Computed values

PET-MAD-S 1.6 (machine-learned potential) predicts that a Hg dopant on an In site in InAt₃ in C2/m (1 in every 8 substituted) (remark: doubtful: it includes the strain energy of another functional's geometry) has an energy of substitution of 1.02 eV. PBEsol gives a neutral Se-on-Sn antisite defect (next to 4 S and 2 Se) in a sheet of Sn₃S₂Se₄ (supercell size: 27 atoms, reference: pure elements) a defect formation enthalpy ΔH_f of 1.86 eV. r²SCAN+SOC predicts that a (110) slab of PuIn in P4/mmm (8.8 Å thick layer) (remark: doubtful: it includes the strain energy of another functional's geometry) has a γ_surf of 0.94 J/m2. PET-MAD-S 1.6 (machine-learned potential) gives ZnCd₂Hg₄STe₆ in Cm a G_VRH of 14.67 GPa, an E_Hill of 39.39 GPa, a maximum zone-centre vibrational frequency of the computational cell of 232.2 cm^-1, a ΔE_mix vs. Cm Cd₃Hg₄STe₆ and Cm Zn₃Hg₄STe₆ of -1.609 meV/atom, a ν (Hill average) of 0.343 and a polycrystalline longitudinal elastic wave velocity v_l of 2.998 km/s. LAK predicts that Sn2Ge3SiN8 in Imm2 has a computed max. energy gap near E_F of 1.821 eV and a computed energy gap between occupied and unoccupied states of 1.821 eV. r²SCAN gives a (11-20) slab of GaBAs₂ in P3m1 (3.7 Å thick layer) a γ_surf of 0.40 J/m2. HISS+SOC predicts that a (100) slab of MgSe₂ in C2/m (9.2 Å thick layer) has a conduction band minimum below the vacuum level of 5.11 eV. LDA gives a (100) slab of Rb₂PdSe₂ in Immm (3.8 Å thick layer) a work function of 3.35 eV. PBEsol predicts that a neutral vacant Ta site (site 1 of 3) in Ta₅WMo₆ in Immm (supercell size: 24 atoms, reference: pure elements) has a defect formation enthalpy ΔH_f of 4.76 eV. r²SCAN gives a (11-20) slab of KScSe₂ in R3m (9.8 Å thick layer) a γ_surf of 0.55 J/m2. HSEsol predicts that a (010) slab of TiVO₄ in Imm2 (7.5 Å thick layer) has a computed band gap E_g of 1.34 eV. WC predicts that SrYZn₂Ga₂ in P-3m1 has an electronic density of states near the Fermi level (within about 0.4 eV) of 0.397 states/eV per atom. MACE-MPA-0 (machine-learned potential) gives SrLaSi₄ in I-4m2 a bulk modulus B_0 of 67 GPa. HSE06 gives a neutral vacant Al site in Hf₄AlC₂Se in P-6m2 (supercell size: 32 atoms, reference: pure elements) (remark: doubtful: it includes the strain energy of another functional's geometry) a defect formation enthalpy ΔH_f of 3.07 eV. WC gives a neutral vacant Rh site in SrMgRh₂Ge₂ in P4mm (24-atom simulation cell) an electronic density of states near the Fermi level (within about 0.4 eV) of 0.451 states/eV per atom. HSE06 predicts that a (010) slab of Sr₂PtI in P2₁/m (8.9 Å thick layer) has a work function of 2.38 eV. MS1 predicts that a Zn dopant on a Mo site (site 1 of 2) in molybdenum mononitride (MoN) in P31c (1 in every 24 substituted) (remark: doubtful: it includes the strain energy of another functional's geometry) has an energy of substitution of 1.72 eV. PBEsol+DMFT gives a Fe dopant on a Mn site in MnIn₂S₂Se₂ in Cm (1 in every 4 substituted) a largest paramagnetic-state d-shell local moment at long times of 4.360 Bohr magnetons and a maximum instantaneous local moment of a d shell of 4.419 Bohr magnetons. optB88-vdW predicts that an I dopant on a Se site (site 2 of 4) in Ta₃RuSe₈ in Cm (1 in every 16 substituted) (remark: doubtful: it includes the strain energy of another functional's geometry) has an energy of substitution of 0.03 eV. PBEsol gives In2Al3P5 in R3m (remark: without LO-TO splitting) a highest phonon wavenumber at q = 0 (without LO–TO splitting) of 450 cm^-1. PBEsol predicts that Pd₇SnSb₂ in I4/mmm has an electronic density of states near the Fermi level (within about 0.4 eV) of 0.340 states/eV per atom. PBEsol+DMFT predicts that manganese antimony telluride (MnSb₂Te₄) in P-1 (remark: not the ground state) has a largest paramagnetic-state d-shell local moment at long times of 4.690 Bohr magnetons and a maximum instantaneous local moment of a d shell of 4.726 Bohr magnetons. r²SCAN gives a neutral Ir-on-Ta antisite defect in Ta₂Ir₂Au in P4/mbm (30-atom simulation cell) an electronic density of states near the Fermi level (within about 0.4 eV) of 0.531 states/eV per atom. PET-OMat-S+D3(BJ) (machine-learned potential) predicts that an As dopant on a S site (site 2 of 5) in Hf₂Sn₂S₅Se₃ in Pm (1 in every 10 substituted) has an energy of substitution of 2.80 eV.